At the r2SCAN+rVV10 level, F2 Ge1 (space group #19) shows a min. optical phonon freq. at Γ (imag. as negative) of 45.18 cm-1.

According to LDA, Br2 S2 Zr1 (space group #12) has a min. optical phonon freq. at Γ (imag. as negative) of 65.17 cm-1.

According to PBEsol, C1 N3 Ru1 Ti3 (space group #99) has a min. optical phonon freq. at Γ (imag. as negative) of -80.33 cm-1.

According to r²SCAN, Mg3CdTe4 (space group P-43m) has a min. optical phonon freq. at Γ (imag. as negative) of 46.18 cm-1, a κ_l,avg (300 K) of 7.495 W m-1 K-1 and a Tr(κ_L)/3 at 300 K with zero isotopic mass variance of 7.726 W m-1 K-1.

According to PBEsol, LiO (space group P-6m2) (at 12 GPa) has a min. optical phonon freq. at Γ (imag. as negative) of 266.2 cm-1 and a lattice thermal conductivity perpendicular to the c axis at 300 K of 14.27 W m-1 K-1.

At the r²SCAN level, F6 Na1 Rb2 Tl1 (space group #148) (-1.5% biaxial strain in the (0001) plane) shows a min. optical phonon freq. at Γ (imag. as negative) of -35.72 cm-1, an average high-frequency dielectric constant of 2.204, a static refractive index n(0) averaged over directions of 1.485 and a double refraction (n_e − n_o) of 0.002.

According to PET-OMat-S (machine-learned potential), Au1 Ti1 Zr1 (space group #107) has a min. optical phonon freq. at Γ (imag. as negative) of 104.7 cm-1.

According to PET-OMat-S (machine-learned potential), Mg1 O3 V1 (space group #63) (-0.8% biaxial strain in the (100) plane) has a min. optical phonon freq. at Γ (imag. as negative) of 82.07 cm-1.

At the r²SCAN level, Ga1 V1 Zr1 (space group #139) (on the lattice of ZrVSn) shows a min. optical phonon freq. at Γ (imag. as negative) of 91.83 cm-1.

At the r²SCAN level, Al1 Ga2 Na3 O6 (space group #12) shows a min. optical phonon freq. at Γ (imag. as negative) of 170.6 cm-1, an average high-frequency dielectric constant of 3.127 and a static refractive index n(0) averaged over directions of 1.768.

At the PBEsol level, Al2 In1 P2 Sb1 (space group #119) (at 4 GPa) shows a min. optical phonon freq. at Γ (imag. as negative) of 60.74 cm-1, a κ_l,avg (300 K) of 21.94 W m-1 K-1, a lattice thermal conductivity perpendicular to the c axis at 300 K of 24.69 W m-1 K-1 and a Tr(κ_L)/3 at 300 K with zero isotopic mass variance of 22.11 W m-1 K-1.

According to r²SCAN, Pt2AgAu (space group P2/m) (-1% biaxial strain in the (001) plane) has a min. optical phonon freq. at Γ (imag. as negative) of 63.11 cm-1.

At the PBEsol level, Al1 Ga4 Sr1 (space group #191) shows a min. optical phonon freq. at Γ (imag. as negative) of 60.15 cm-1, an e-ph resistivity at 300 K (I ∥ ab) of 13.73 uOhm cm, a c-axis resistivity due to electron-phonon scattering at 300 K of 43.97 uOhm cm, a dimensionless electron–phonon coupling λ_el-ph of 0.742 and an electron mean free path at 300 K of 6.550 nm.

According to rVV10, Mo2 S2 Se4 W1 (space group #8) has a min. optical phonon freq. at Γ (imag. as negative) of 89.41 cm-1.

At the PBEsol level, La1 O6 Pb1 Sb1 (space group #149) shows a min. optical phonon freq. at Γ (imag. as negative) of 88.90 cm-1, an average high-frequency dielectric constant of 4.469, a static refractive index n(0) averaged over directions of 2.114 and a double refraction (n_e − n_o) of -0.154.

At the HSE06 level, L12 TiIr3 (space group #221) (+2% biaxial strain in the (001) plane) shows a min. optical phonon freq. at Γ (imag. as negative) of 122.4 cm-1.